Simulation summary

Formula; Space group; Case; Method; Result
Pb3SeTe2; Pmmn, orthorhombic; -; DFT (PBEsol); atomic volume 32 Å³ per atom
IrSi (010) surface; P2_1/c, monoclinic; 20.5 Å thick film; hybrid DFT (HSE06); density of electronic states g(E) within roughly 0.2 eV on either side of the Fermi level 0.121 states/eV per atom
SnPt3S2Se6; Pm; -; r2SCAN+D3(BJ); E_form -0.5 eV atom⁻¹
Ca2LaCu; P4mm, tetragonal; neutral Va_Ca defect (13-fold site), 32 atoms per supercell; DFT (LDA); density of electronic states g(E) within roughly 0.4 eV on either side of the Fermi level 1.127 states/eV per atom
BaNiSn (001) surface; P2_13, cubic; 3.4 Å thick film; MGGAC; CBM depth below vacuum 3.3 eV
TaMnCo2; Fm-3m; (110) surface, 4.2 Å film; MACE-MPA-0 (machine-learned potential); γ_surf 2.0 J m⁻²
CaCu2As2 (11-20) surface; P-3m1, trigonal; 6.0 Å thick film; hybrid DFT (HSE06); vacuum work function 4.3 eV
Cd5ZnS5Te; P3m1; In substituting for Cd (site 1 of 5), 1 in 20; PET-OMat-S (machine-learned potential); substitutional energy 0.6 eV